Crystal, Space group, System, Theory, Result
CoLaSi, "I41md, No. 109", on the lattice of LaPdSi, HSE06, D(E) averaged from about 0.2 eV below to about 0.2 eV above EF 0.595 states/eV per atom
CGeSi2, "P-4m2, No. 115", -, PBEsol, ρ0λ within the basal plane 18.94 10⁻¹⁶ Ω m²; c-axis resistivity–mean free path product 47.41 10⁻¹⁶ Ω m²
InS2Y, "R-3m, No. 166", -, WC, volume per atom 24.6 Å3/atom
LaHg3Al, I4mm, -1% biaxial strain in the (001) plane, LDA, volume per atom 22.7 Å3/atom
ordered BeSiP0.5Sb1.5, "C2, No. 5", -, HSE12s, theoretical bandgap 1.02 eV
CaThI6, C2/m, -, rVV10, average electron effective mass 0.89 mₑ
TiV2Mn3, P4/mmm, -, PBEsol, theoretical bandgap 0.00 eV
AgMg2Sb, "Fm-3m, No. 225", -, PBEsol, bulk modulus 57 GPa